Relaxed structures from a DFT study of these cases:
- a C dangling bond (backed by three C) with added H near the interface of SiO2 on diamond(111)
- a C dangling bond (backed by three C) near the interface of SiO2 on diamond(111)

They can include metastable forms and reference structures, such as a clean host or a free molecule. Learned potentials proposed many of the starting structures, and made any amorphous part.

A periodic cell (C200H5O66Si24, charge -1), relaxed in r2SCAN:
295
Lattice="10.0686 0 0 1.2586 10.8996 0 0.5318 0.5294 20.6019" pbc="T T T"
C 5.17 0.11 0.644
C 0.13 0.128 0.675
C 2.665 0.124 0.688
C 7.688 0.121 0.681
C 1.386 2.316 0.686
C 3.914 2.311 0.655
C 6.43 2.302 0.663
C 8.96 2.308 0.712
C 2.638 4.501 0.717
C 5.168 4.492 0.688
C 7.695 4.478 0.689
C 10.199 4.483 0.743
C 8.93 6.641 0.731
C 1.374 6.655 0.676
C 3.895 6.678 0.7
C 6.424 6.673 0.702
C 2.656 8.846 0.659
C 5.169 8.836 0.706
C 7.676 8.829 0.703
C 10.195 8.837 0.672
C 5.177 1.578 1.141
C 2.654 1.584 1.182
C 7.688 1.574 1.203
C 10.198 1.583 1.193
C 1.383 3.764 1.236
C 3.911 3.764 1.2
C 6.426 3.758 1.192
C 8.95 3.761 1.238
C 2.638 5.946 1.202
C 5.163 5.942 1.226
C 7.676 5.929 1.21
C 10.197 5.926 1.239
C 1.391 8.116 1.173
C 3.909 8.115 1.193
C 6.418 8.117 1.22
C 8.936 8.11 1.213
C 2.649 10.296 1.2
C 5.177 10.288 1.187
C 7.684 10.293 1.208
C 10.201 10.293 1.181
C 2.654 1.588 2.722
C 5.18 1.582 2.698
C 7.684 1.573 2.75
C 10.194 1.583 2.723
C 3.91 3.758 2.749
C 6.425 3.756 2.749
C 1.392 8.117 2.739
C 3.903 8.106 2.722
C 2.645 10.293 2.727
C 5.179 10.298 2.722
C 10.202 10.292 2.74
C 1.393 3.755 2.769
C 8.939 3.757 2.771
C 2.642 5.942 2.755
C 5.165 5.937 2.763
C 7.678 5.931 2.76
C 10.203 5.939 2.771
C 6.426 8.116 2.759
C 8.943 8.117 2.758
C 7.683 10.297 2.751
C 1.366 0.868 3.217
C 3.939 0.869 3.209
C 3.91 9.54 3.217
C 8.944 0.848 3.257
C 6.424 0.851 3.256
C 2.652 3.03 3.266
C 5.167 3.027 3.254
C 7.681 3.026 3.273
C 10.201 3.027 3.275
C 1.391 5.211 3.282
C 3.904 5.212 3.269
C 6.422 5.207 3.273
C 8.94 5.209 3.28
C 2.648 7.393 3.262
C 5.163 7.392 3.268
C 7.682 7.389 3.272
C 10.203 7.393 3.271
C 1.391 9.569 3.253
C 6.425 9.572 3.263
C 8.944 9.571 3.266
C 1.395 0.85 4.73
C 3.91 0.852 4.728
C 3.911 9.574 4.73
C 6.417 0.848 4.813
C 8.95 0.845 4.812
C 2.653 3.022 4.819
C 5.159 3.02 4.814
C 7.68 3.024 4.817
C 10.208 3.02 4.822
C 1.395 5.211 4.822
C 3.905 5.21 4.816
C 6.421 5.208 4.817
C 8.943 5.209 4.818
C 2.651 7.401 4.814
C 5.162 7.4 4.816
C 7.684 7.392 4.815
C 10.206 7.395 4.816
C 1.398 9.574 4.808
C 6.42 9.576 4.812
C 8.945 9.572 4.814
C 3.912 11.025 4.948
C 1.406 2.284 5.331
C 3.895 2.285 5.332
C 6.419 2.297 5.332
C 8.945 2.295 5.332
C 2.651 4.48 5.336
C 5.16 4.477 5.329
C 7.681 4.481 5.328
C 10.206 4.479 5.331
C 1.397 6.67 5.333
C 3.906 6.668 5.33
C 6.421 6.669 5.328
C 8.944 6.665 5.328
C 7.682 8.849 5.327
C 10.208 8.848 5.33
C 2.658 8.865 5.322
C 5.159 8.865 5.324
C 1.413 11.021 5.322
C 6.405 11.024 5.325
C 8.942 11.023 5.329
H 3.912 11.036 6.115
C 1.401 2.282 6.897
C 3.896 2.285 6.905
C 6.419 2.297 6.882
C 8.943 2.296 6.878
C 2.651 4.48 6.886
C 5.161 4.479 6.876
C 7.682 4.482 6.865
C 10.206 4.479 6.87
C 1.397 6.669 6.88
C 3.907 6.667 6.878
C 6.424 6.67 6.872
C 8.945 6.664 6.867
C 10.21 8.847 6.878
C 2.662 8.864 6.886
C 5.157 8.865 6.885
C 7.683 8.851 6.872
C 6.403 11.027 6.892
C 8.941 11.022 6.883
C 11.481 11.024 6.888
C 3.907 11.028 7.279
C 5.157 1.572 7.41
C 7.679 1.572 7.401
C 10.206 1.569 7.402
C 1.396 3.749 7.393
C 3.902 3.751 7.41
C 6.422 3.755 7.382
C 8.942 3.752 7.375
C 2.65 5.939 7.402
C 5.168 5.935 7.386
C 7.681 5.939 7.379
C 10.208 5.937 7.383
C 1.403 8.124 7.404
C 3.907 8.125 7.386
C 6.428 8.131 7.389
C 8.946 8.118 7.378
C 7.674 10.301 7.4
C 10.21 10.298 7.396
C 2.645 1.575 7.512
C 2.647 10.3 7.492
C 5.168 10.299 7.491
C 1.389 3.759 8.938
C 6.427 3.759 8.918
C 8.941 3.763 8.904
C 5.178 5.939 8.931
C 7.693 5.932 8.92
C 10.197 5.932 8.921
C 3.912 8.127 8.922
C 6.44 8.122 8.943
C 8.947 8.113 8.911
C 10.201 10.293 8.948
C 2.642 1.611 9.049
C 5.16 1.578 8.969
C 7.68 1.576 8.959
C 10.196 1.576 8.958
C 3.905 3.761 8.978
C 2.648 5.939 8.963
C 1.397 8.112 8.974
C 2.626 10.273 9.015
C 5.188 10.274 9.011
C 7.681 10.298 8.961
C 7.697 3.035 9.432
C 10.182 3.034 9.43
C 6.44 5.214 9.445
C 8.943 5.206 9.407
C 5.186 7.407 9.406
C 7.692 7.375 9.443
C 10.206 7.373 9.444
C 8.942 9.572 9.438
C 1.379 0.847 9.526
C 3.897 0.85 9.513
C 6.421 0.855 9.486
C 8.932 0.851 9.466
C 2.645 3.047 9.531
C 5.164 3.032 9.461
C 1.376 5.215 9.461
C 3.915 5.217 9.466
C 2.665 7.397 9.475
C 1.384 9.553 9.511
C 3.91 9.553 9.475
C 6.432 9.562 9.517
H 8.941 5.201 10.491
H 3.91 9.509 10.558
O 7.749 3.061 10.839
O 10.124 3.059 10.832
O 5.235 7.47 10.79
O 8.943 9.571 10.85
O 3.847 0.825 10.925
O 6.413 0.859 10.919
O 8.903 0.85 10.875
O 5.161 3.032 10.88
O 1.314 5.235 10.889
O 3.937 5.237 10.894
O 6.489 5.218 10.88
O 7.714 7.322 10.864
O 10.206 7.321 10.858
O 2.71 7.452 10.914
O 1.389 9.519 10.94
O 1.379 0.817 10.961
O 2.634 3.078 10.961
O 6.417 9.548 10.964
Si 6.464 3.726 11.505
Si 1.303 3.759 11.542
Si 4.027 6.727 11.5
Si 8.966 8.108 11.497
Si 6.388 11.037 11.591
Si 11.392 10.998 11.571
O 4.447 6.818 13.032
O 6.545 3.614 13.094
O 1.027 3.674 13.107
O 9.029 8.26 13.081
O 11.275 10.958 13.164
O 6.238 11.086 13.196
O 7.169 6.79 14.097
Si 5.542 6.576 14.193
Si 5.831 3.643 14.541
Si 8.479 7.713 14.482
Si 4.93 0.799 14.699
O 4.769 2.425 14.675
Si 0.815 3.35 14.661
O 5.143 5.088 14.699
Si 11.508 11.159 14.742
O 0.745 1.764 14.973
O 9.488 3.947 15.227
O 9.741 6.944 15.185
O 6.392 0.594 15.329
O 2.094 4.077 15.334
O 5.128 7.652 15.295
O 2.593 10.153 15.266
O 8.171 8.956 15.489
O 10.149 10.82 15.561
O 5.06 10.967 15.617
O 6.954 3.63 15.688
Si 8.641 10.431 16.009
Si 8.325 4.144 16.334
Si 3.778 10.282 16.358
O 3.186 6.309 16.509
Si 2.364 4.927 16.674
Si 9.839 6.478 16.743
Si 4.415 7.345 16.693
O 8.404 5.692 16.888
O 3.997 8.848 17.098
O 10.957 5.382 17.172
O 10.254 7.778 17.643
O 8.428 10.584 17.605
O 3.261 11.162 17.618
O 8.467 3.257 17.665
O 3.11 3.872 17.651
O 5.52 6.653 17.656
Si 8.288 3.503 19.231
Si 3.178 3.624 19.231
Si 5.674 6.524 19.241
Si 10.627 7.865 19.22
Si 8.262 10.766 19.188
Si 3.198 10.896 19.204
O 5.688 0.578 19.811
O 6.97 2.825 19.848
O 4.451 2.858 19.833
O 1.864 7.135 19.839
O 3.231 9.393 19.828
O 10.708 9.354 19.835
O 3.241 0.649 19.878
O 0.653 0.674 19.868
O 8.233 0.651 19.865
O 1.891 2.893 19.862
O 9.561 2.853 19.922
O 5.697 5.036 19.857
O 8.278 5 19.858
O 3.125 5.074 19.914
O 9.43 7.101 19.94
O 4.413 7.259 19.896
O 6.943 7.255 19.885
O 8.181 9.32 19.89
H 5.712 9.356 20.223
H 10.729 5.013 20.26

A periodic cell (C200H5O66Si24, charge -1), relaxed in r2SCAN:
295
Lattice="10.0686 0 0 1.2586 10.8996 0 0.5318 0.5294 20.6019" pbc="T T T"
C 0.144 0.132 0.699
C 2.674 0.13 0.712
C 5.176 0.115 0.659
C 7.698 0.126 0.685
C 1.399 2.318 0.706
C 3.922 2.315 0.67
C 6.44 2.307 0.67
C 8.974 2.309 0.729
C 2.647 4.507 0.723
C 5.174 4.499 0.691
C 7.705 4.482 0.688
C 10.21 4.487 0.746
C 8.938 6.646 0.731
C 1.384 6.662 0.682
C 3.904 6.691 0.723
C 6.43 6.681 0.706
C 5.172 8.848 0.729
C 7.683 8.836 0.704
C 10.205 8.842 0.677
C 2.666 8.857 0.687
C 2.664 1.586 1.206
C 5.184 1.582 1.155
C 7.7 1.578 1.208
C 10.219 1.581 1.222
C 1.392 3.769 1.244
C 3.919 3.771 1.205
C 6.435 3.765 1.191
C 8.961 3.764 1.242
C 7.684 5.934 1.209
C 10.205 5.931 1.24
C 2.646 5.954 1.211
C 5.17 5.95 1.233
C 1.399 8.122 1.185
C 3.915 8.134 1.229
C 6.425 8.125 1.226
C 8.944 8.115 1.214
C 2.661 10.304 1.232
C 5.181 10.296 1.212
C 7.693 10.298 1.213
C 10.211 10.297 1.19
C 5.187 1.587 2.716
C 6.435 3.764 2.745
C 10.21 10.295 2.748
C 2.667 1.587 2.752
C 7.697 1.578 2.751
C 10.219 1.579 2.765
C 1.401 3.76 2.774
C 3.919 3.766 2.752
C 8.949 3.76 2.771
C 2.648 5.95 2.761
C 5.171 5.946 2.767
C 7.685 5.936 2.758
C 10.209 5.942 2.771
C 1.397 8.122 2.75
C 3.908 8.13 2.769
C 6.432 8.122 2.763
C 8.948 8.12 2.758
C 2.66 10.303 2.77
C 5.184 10.311 2.754
C 7.693 10.302 2.753
C 3.942 0.872 3.239
C 8.955 0.849 3.27
C 1.405 0.855 3.282
C 6.439 0.858 3.255
C 2.662 3.038 3.275
C 5.181 3.039 3.253
C 7.692 3.032 3.271
C 10.21 3.031 3.284
C 1.396 5.215 3.284
C 3.911 5.219 3.271
C 6.43 5.215 3.272
C 8.946 5.213 3.28
C 2.65 7.401 3.279
C 5.169 7.4 3.279
C 7.688 7.393 3.272
C 10.206 7.395 3.275
C 1.396 9.572 3.273
C 3.917 9.582 3.284
C 6.434 9.577 3.272
C 8.95 9.573 3.268
C 8.955 0.843 4.817
C 1.413 0.851 4.829
C 3.947 0.877 4.763
C 6.439 0.856 4.801
C 2.663 3.038 4.816
C 5.18 3.042 4.803
C 7.69 3.029 4.813
C 10.209 3.025 4.82
C 1.395 5.212 4.821
C 3.91 5.219 4.814
C 6.429 5.216 4.812
C 8.944 5.21 4.816
C 2.646 7.4 4.825
C 5.166 7.4 4.817
C 7.686 7.392 4.813
C 10.201 7.391 4.818
C 1.391 9.569 4.822
C 3.917 9.59 4.831
C 6.434 9.579 4.809
C 8.946 9.571 4.814
C 5.192 0.136 5.312
C 2.721 0.17 5.298
C 1.402 2.301 5.333
C 3.93 2.326 5.318
C 6.434 2.308 5.324
C 8.948 2.295 5.33
C 2.655 4.489 5.332
C 5.172 4.494 5.322
C 7.685 4.484 5.325
C 10.203 4.479 5.329
C 1.387 6.661 5.338
C 3.905 6.671 5.332
C 6.425 6.671 5.326
C 8.941 6.661 5.328
C 7.685 8.848 5.324
C 10.197 8.839 5.335
C 5.168 8.855 5.328
C 1.4 11.011 5.348
C 8.947 11.023 5.327
C 2.639 8.855 5.351
C 2.946 0.305 6.741
C 1.405 2.285 6.869
C 6.433 2.309 6.872
C 8.945 2.287 6.873
C 3.938 2.356 6.877
C 2.654 4.486 6.877
C 5.173 4.504 6.868
C 7.683 4.482 6.862
C 10.196 4.466 6.866
C 1.364 6.63 6.882
C 3.899 6.672 6.874
C 6.422 6.674 6.867
C 8.934 6.652 6.868
C 2.571 8.799 6.906
C 7.678 8.846 6.866
C 10.176 8.824 6.881
C 5.157 8.867 6.861
C 6.472 11.028 6.865
C 8.919 11.016 6.877
C 11.388 10.975 6.906
H 3.27 10.655 7.142
C 5.226 10.34 7.346
C 10.203 1.546 7.393
C 2.709 1.616 7.362
C 5.183 1.591 7.386
C 7.679 1.569 7.393
C 1.392 3.744 7.378
C 8.938 3.741 7.37
C 3.926 3.788 7.392
C 6.427 3.764 7.374
C 2.638 5.933 7.398
C 5.168 5.947 7.38
C 7.674 5.935 7.378
C 10.189 5.91 7.383
C 1.353 8.056 7.405
C 3.882 8.129 7.379
C 6.419 8.131 7.376
C 8.925 8.103 7.378
C 7.689 10.303 7.383
C 10.14 10.289 7.393
C 2.316 10.102 7.536
C 2.637 1.561 8.931
C 5.156 1.58 8.933
C 10.186 1.559 8.933
C 1.382 3.744 8.912
C 6.421 3.758 8.91
C 8.933 3.751 8.899
C 5.168 5.94 8.924
C 7.681 5.928 8.921
C 10.183 5.912 8.924
C 3.894 8.126 8.902
C 6.42 8.125 8.921
C 8.926 8.103 8.915
C 5.138 10.303 8.89
C 7.664 10.297 8.937
C 7.67 1.57 8.952
C 3.903 3.759 8.951
C 2.637 5.93 8.959
C 1.369 8.084 8.983
C 2.571 10.24 8.976
C 10.165 10.281 8.952
C 1.368 0.816 9.447
C 3.878 0.844 9.425
C 5.156 3.028 9.442
C 7.688 3.028 9.426
C 10.177 3.016 9.415
C 6.428 5.213 9.441
C 8.931 5.193 9.408
C 5.168 7.411 9.394
C 7.67 7.376 9.441
C 3.885 9.567 9.395
C 6.391 9.576 9.441
C 8.911 9.565 9.441
C 8.916 0.84 9.46
C 6.406 0.851 9.466
C 2.636 3.016 9.454
C 1.371 5.197 9.454
C 3.904 5.209 9.458
C 2.648 7.388 9.473
C 10.185 7.352 9.453
C 1.353 9.533 9.521
H 8.929 5.183 10.493
H 3.925 9.56 10.48
O 3.814 0.828 10.838
O 10.121 3.038 10.818
O 7.739 3.055 10.834
O 5.219 7.471 10.778
O 1.378 0.784 10.892
O 8.899 0.846 10.87
O 6.389 0.853 10.9
O 2.624 3.021 10.88
O 5.151 3.024 10.863
O 1.321 5.204 10.884
O 3.927 5.224 10.886
O 6.476 5.213 10.877
O 7.683 7.33 10.865
O 10.173 7.291 10.869
O 2.703 7.444 10.913
O 6.342 9.571 10.878
O 8.897 9.566 10.853
O 11.409 9.491 10.972
Si 1.321 3.715 11.512
Si 6.451 3.718 11.494
Si 4.022 6.716 11.491
Si 8.945 8.103 11.498
Si 6.338 11.047 11.536
Si 11.399 10.991 11.549
O 4.46 6.782 13.024
O 1.082 3.613 13.088
O 6.53 3.611 13.084
O 9.007 8.259 13.084
O 6.176 11.093 13.145
O 11.313 10.997 13.151
O 7.171 6.774 14.111
Si 5.544 6.556 14.196
Si 5.838 3.626 14.54
Si 8.48 7.702 14.489
Si 0.835 3.337 14.649
Si 4.903 0.783 14.661
O 4.769 2.412 14.666
O 5.156 5.072 14.725
Si 11.502 11.165 14.735
O 0.755 1.76 15
O 9.505 3.943 15.208
O 9.751 6.937 15.182
O 6.364 0.549 15.283
O 2.104 4.077 15.329
O 5.119 7.641 15.288
O 2.563 10.146 15.288
O 8.177 8.933 15.513
O 10.128 10.831 15.534
O 5.034 10.961 15.59
O 6.977 3.595 15.675
Si 8.628 10.426 15.999
Si 8.343 4.128 16.322
Si 3.765 10.28 16.359
O 3.187 6.302 16.518
Si 2.366 4.918 16.676
Si 9.844 6.47 16.74
Si 4.412 7.343 16.691
O 8.411 5.678 16.875
O 3.992 8.845 17.095
O 10.959 5.371 17.172
O 10.263 7.769 17.645
O 8.418 10.61 17.598
O 3.279 11.159 17.636
O 8.489 3.254 17.667
O 3.107 3.864 17.66
O 5.515 6.665 17.666
Si 8.306 3.498 19.235
Si 3.183 3.626 19.241
Si 10.636 7.868 19.222
Si 8.264 10.775 19.188
Si 3.213 10.9 19.223
Si 5.673 6.539 19.25
O 5.691 0.582 19.826
O 4.457 2.861 19.848
O 1.875 7.144 19.845
O 10.719 9.357 19.839
O 0.67 0.678 19.892
O 3.251 0.654 19.904
O 8.241 0.653 19.867
O 6.981 2.827 19.854
O 9.577 2.849 19.937
O 1.904 2.891 19.883
O 5.7 5.047 19.86
O 8.292 4.999 19.856
O 3.132 5.079 19.919
O 9.438 7.105 19.94
O 4.424 7.282 19.92
O 6.949 7.262 19.889
O 8.186 9.328 19.89
O 3.246 9.403 19.856
H 5.702 9.372 20.246
H 10.741 5.014 20.263

A periodic cell (C200H5O66Si24, net moment 1 μB), relaxed in r2SCAN:
295
Lattice="10.0686 0 0 1.2586 10.8996 0 0.5318 0.5294 20.6019" pbc="T T T"
C 5.17 0.11 0.646
C 0.131 0.129 0.677
C 2.665 0.124 0.688
C 7.688 0.122 0.682
C 1.387 2.317 0.688
C 3.914 2.312 0.658
C 6.43 2.303 0.668
C 8.96 2.308 0.717
C 2.638 4.502 0.718
C 5.167 4.493 0.69
C 7.695 4.478 0.69
C 10.2 4.484 0.744
C 8.93 6.641 0.731
C 1.374 6.655 0.676
C 3.896 6.679 0.705
C 6.423 6.673 0.703
C 2.657 8.848 0.662
C 5.169 8.837 0.71
C 7.676 8.83 0.703
C 10.195 8.837 0.671
C 5.175 1.578 1.147
C 2.654 1.584 1.185
C 7.688 1.574 1.206
C 10.201 1.583 1.198
C 1.383 3.765 1.238
C 3.91 3.765 1.202
C 6.425 3.759 1.195
C 8.95 3.761 1.24
C 2.639 5.947 1.204
C 5.163 5.943 1.229
C 7.676 5.929 1.211
C 10.197 5.926 1.239
C 1.391 8.116 1.175
C 3.909 8.118 1.199
C 6.419 8.118 1.222
C 8.936 8.11 1.213
C 2.649 10.297 1.203
C 5.176 10.289 1.189
C 7.685 10.293 1.21
C 10.201 10.293 1.182
C 2.653 1.588 2.724
C 5.178 1.582 2.706
C 10.196 1.583 2.73
C 1.391 8.117 2.74
C 3.903 8.109 2.73
C 2.645 10.294 2.73
C 5.179 10.298 2.724
C 10.201 10.293 2.74
C 7.684 1.574 2.751
C 1.392 3.757 2.77
C 3.91 3.759 2.75
C 6.425 3.757 2.75
C 8.939 3.758 2.772
C 2.642 5.943 2.756
C 5.165 5.938 2.765
C 7.678 5.931 2.76
C 10.203 5.939 2.771
C 6.427 8.116 2.76
C 8.942 8.117 2.757
C 7.684 10.297 2.752
C 1.371 0.866 3.219
C 3.935 0.867 3.211
C 3.91 9.547 3.219
C 8.943 0.848 3.259
C 6.425 0.851 3.258
C 2.652 3.032 3.268
C 5.167 3.029 3.257
C 7.681 3.028 3.274
C 10.201 3.029 3.277
C 1.391 5.212 3.282
C 3.904 5.213 3.27
C 6.422 5.208 3.275
C 8.94 5.21 3.281
C 2.647 7.394 3.264
C 5.164 7.393 3.27
C 7.682 7.389 3.273
C 10.203 7.393 3.271
C 1.39 9.569 3.255
C 6.426 9.572 3.265
C 8.944 9.571 3.266
C 1.383 0.857 4.739
C 3.921 0.86 4.737
C 3.91 9.562 4.74
C 6.419 0.85 4.813
C 8.947 0.847 4.812
C 2.652 3.027 4.818
C 5.162 3.023 4.815
C 7.68 3.026 4.817
C 10.205 3.023 4.822
C 1.395 5.212 4.822
C 3.905 5.211 4.816
C 6.421 5.209 4.816
C 8.942 5.21 4.818
C 2.65 7.398 4.815
C 5.163 7.397 4.816
C 7.684 7.391 4.815
C 10.205 7.395 4.816
C 1.394 9.572 4.807
C 6.424 9.575 4.811
C 8.945 9.572 4.814
C 3.911 11.026 4.978
C 1.403 2.291 5.33
C 3.897 2.293 5.331
C 6.42 2.299 5.333
C 8.943 2.297 5.332
C 2.651 4.483 5.336
C 5.161 4.48 5.329
C 7.681 4.482 5.329
C 10.204 4.481 5.332
C 1.395 6.67 5.334
C 3.906 6.667 5.331
C 6.422 6.668 5.329
C 8.944 6.665 5.329
C 7.684 8.848 5.327
C 10.206 8.847 5.33
C 2.653 8.861 5.322
C 5.163 8.861 5.324
C 1.406 11.02 5.322
C 6.412 11.023 5.325
C 8.942 11.023 5.33
H 3.912 11.042 6.114
C 1.396 2.288 6.895
C 3.9 2.291 6.904
C 6.42 2.299 6.882
C 8.941 2.298 6.878
C 2.651 4.482 6.884
C 5.162 4.48 6.876
C 7.682 4.484 6.865
C 10.204 4.482 6.87
C 1.396 6.668 6.88
C 3.907 6.665 6.877
C 6.425 6.669 6.872
C 8.945 6.664 6.867
C 7.684 8.85 6.871
C 10.209 8.846 6.877
C 2.659 8.858 6.884
C 5.159 8.859 6.883
C 6.41 11.029 6.89
C 8.941 11.024 6.881
C 11.474 11.026 6.886
C 3.907 11.028 7.249
C 5.161 1.575 7.41
C 7.679 1.573 7.401
C 10.203 1.572 7.402
C 1.394 3.754 7.392
C 3.903 3.755 7.409
C 6.422 3.757 7.382
C 8.941 3.754 7.376
C 2.65 5.94 7.403
C 5.169 5.935 7.387
C 7.681 5.94 7.381
C 10.207 5.938 7.384
C 1.4 8.122 7.403
C 3.906 8.121 7.386
C 6.43 8.129 7.389
C 8.945 8.118 7.379
C 7.677 10.301 7.399
C 10.207 10.297 7.395
C 2.644 1.592 7.5
C 2.636 10.293 7.478
C 5.179 10.293 7.478
C 1.388 3.761 8.934
C 6.427 3.76 8.918
C 8.94 3.764 8.905
C 5.177 5.939 8.931
C 7.692 5.933 8.922
C 10.197 5.932 8.923
C 3.912 8.126 8.918
C 6.439 8.122 8.941
C 8.946 8.113 8.912
C 10.2 10.294 8.944
C 2.641 1.606 9.04
C 5.161 1.579 8.965
C 7.68 1.577 8.959
C 10.194 1.577 8.954
C 3.905 3.762 8.975
C 2.647 5.94 8.963
C 1.397 8.112 8.971
C 2.631 10.276 9.006
C 5.182 10.278 9.002
C 7.682 10.299 8.958
C 7.696 3.036 9.434
C 10.182 3.036 9.43
C 6.439 5.215 9.447
C 8.943 5.207 9.408
C 5.186 7.407 9.407
C 7.692 7.376 9.445
C 10.205 7.374 9.446
C 8.942 9.571 9.439
C 1.378 0.848 9.521
C 3.897 0.851 9.507
C 6.421 0.854 9.486
C 8.931 0.851 9.465
C 2.643 3.048 9.522
C 5.165 3.034 9.461
C 1.376 5.216 9.461
C 3.915 5.218 9.467
C 2.665 7.397 9.477
C 1.385 9.554 9.501
C 3.909 9.554 9.466
C 6.431 9.564 9.509
H 8.941 5.201 10.493
H 3.91 9.516 10.549
O 7.747 3.061 10.837
O 10.125 3.057 10.829
O 5.232 7.472 10.787
O 8.943 9.571 10.849
O 1.381 0.815 10.947
O 3.844 0.826 10.911
O 8.906 0.85 10.871
O 6.411 0.858 10.914
O 5.162 3.032 10.876
O 2.63 3.069 10.942
O 1.317 5.232 10.887
O 3.936 5.236 10.891
O 6.488 5.218 10.879
O 7.713 7.327 10.863
O 10.207 7.325 10.858
O 2.713 7.453 10.91
O 1.4 9.525 10.92
O 6.405 9.556 10.943
Si 6.464 3.726 11.51
Si 1.305 3.755 11.543
Si 4.028 6.726 11.504
Si 8.966 8.107 11.503
Si 6.385 11.041 11.59
Si 11.394 10.999 11.571
O 4.451 6.815 13.032
O 6.543 3.611 13.094
O 1.039 3.662 13.105
O 9.027 8.262 13.083
O 11.284 10.949 13.159
O 6.231 11.085 13.189
O 7.169 6.789 14.094
Si 5.544 6.573 14.199
Si 5.832 3.639 14.545
Si 8.479 7.71 14.487
Si 4.927 0.795 14.699
O 4.768 2.421 14.67
Si 0.819 3.343 14.664
O 5.144 5.084 14.699
Si 11.508 11.153 14.743
O 0.748 1.756 14.966
O 9.491 3.939 15.226
O 9.742 6.94 15.183
O 6.39 0.587 15.322
O 2.097 4.071 15.333
O 5.128 7.652 15.296
O 2.59 10.145 15.268
O 8.169 8.952 15.493
O 10.146 10.817 15.553
O 5.056 10.962 15.612
O 6.957 3.623 15.688
Si 8.639 10.428 16.007
Si 8.328 4.138 16.333
Si 3.776 10.277 16.358
O 3.187 6.306 16.508
Si 2.365 4.924 16.672
Si 9.841 6.473 16.741
Si 4.413 7.344 16.693
O 8.407 5.686 16.887
O 3.997 8.846 17.102
O 10.959 5.377 17.171
O 10.255 7.774 17.643
O 8.428 10.587 17.605
O 3.263 11.16 17.619
O 8.468 3.253 17.669
O 3.111 3.87 17.653
O 5.517 6.652 17.659
Si 8.288 3.501 19.232
Si 3.178 3.625 19.23
Si 5.673 6.526 19.242
Si 10.627 7.863 19.218
Si 8.262 10.767 19.186
Si 3.199 10.895 19.203
O 5.688 0.579 19.817
O 4.45 2.858 19.84
O 1.864 7.137 19.843
O 3.233 9.395 19.835
O 10.708 9.353 19.838
O 3.24 0.649 19.884
O 0.655 0.674 19.873
O 8.232 0.651 19.869
O 6.969 2.824 19.856
O 1.893 2.893 19.868
O 9.561 2.851 19.929
O 5.696 5.037 19.862
O 8.278 4.998 19.861
O 3.125 5.074 19.918
O 9.43 7.101 19.942
O 4.416 7.263 19.905
O 6.943 7.255 19.889
O 8.18 9.322 19.893
H 5.709 9.358 20.227
H 10.729 5.012 20.262
